Simulation summary

| compound | symmetry | system | method | remark | defect formation energy [eV] |
|---|---|---|---|---|---|
| Hf₄VC₅ | I4/mmm, no. 139 | neutral vacant Hf site (Va_Hf) (site 2 of 2), 50-atom cell, μi = μi(pure element) | HSE06 | doubtful: it includes the strain energy of another functional's geometry | 9.17 |
| titanium monotelluride | I4₁md, no. 109 | neutral Te self-interstitial (Teᵢ), 36-atom supercell, Te-rich conditions | rSCAN | doubtful: it includes the strain energy of another functional's geometry | 5.38 |
| Pd₅Ag | P4/mmm, no. 123 | neutral vacant Pd site (Va_Pd) (site 2 of 3), 54-atom supercell, Pd-rich conditions | r²SCAN | - | 1.30 |
| Cd₃Ga₂GeO₈ | Cm, no. 8 | neutral vacant O site (Va_O) (site 2 of 8), 28-atom cell, μi = μi(pure element) | PBEsol | - | 3.02 |
| ordered Ta₀.₅Nb₀.₅CoCu | Cm, no. 8 | neutral vacant Cu site (Va_Cu) (next to 1 Co and 5 Cu), 36-atom cell, μi = μi(pure element) | SevenNet-l3i5 (machine-learned potential) | - | 0.94 |
| Pt₂Pd₁₃ | P-1, no. 2 | neutral vacant Pd site (Va_Pd) (site 1 of 7), 30-atom supercell, Pd-rich conditions | r²SCAN | - | 1.20 |
| BaCu₂P₂ | P4/nmm, no. 129 | neutral vacant Ba site (Va_Ba), 30-atom cell, μi = μi(pure element) | HSE06 | doubtful: it includes the strain energy of another functional's geometry | 4.51 |
| AuGa5Te8 | C2 | neutral Ga interstitial, 56-atom cell, from the pure elements | r²SCAN | doubtful | 1.45 |
| BaPtGa | P2₁3, no. 198 | neutral Ba self-interstitial (Baᵢ), 24-atom cell, μi = μi(pure element) | optB88-vdW | doubtful: it includes the strain energy of another functional's geometry | 2.12 |
| ordered K₁.₅Na₀.₅ZnSn | Pm, no. 6 | neutral vacant Na site (Va_Na), 32-atom cell, μi = μi(pure element) | PBEsol | - | 0.95 |
| MgZnHfO4 | Imma | neutral Zn-on-Mg antisite, 28-atom cell, from the pure elements | r²SCAN | - | 2.92 |
| Ni7Au2 | P-31m | neutral Au vacancy, 27-atom cell, Au-rich | HSE06 | doubtful: it includes the strain energy of another functional's geometry | 0.39 |
| ordered GaSe₀.₇₅S₀.₂₅ | Pmn2₁, no. 31 | neutral antisite Se on the S sublattice (Se_S), 32-atom cell, μi = μi(pure element) | HSE06+D3(BJ) | doubtful: it includes the strain energy of another functional's geometry | 0.24 |
| Ca₂Cu₄Zn₃Al | P-4m2, no. 115 | neutral vacant Ca site (Va_Ca), 30-atom cell, μi = μi(pure element) | HSE06 | doubtful: it includes the strain energy of another functional's geometry | 2.77 |
| Ga₇AlN₅P₃ | Pm, no. 6 | neutral N self-interstitial (Nᵢ), 32-atom cell, μi = μi(pure element) | PBEsol | - | 2.25 |
| Ge₆SiC | R3m, no. 160 | neutral vacant Si site (Va_Si), 32-atom cell, μi = μi(pure element) | PET-MAD-S 1.6 (machine-learned potential) | - | 3.41 |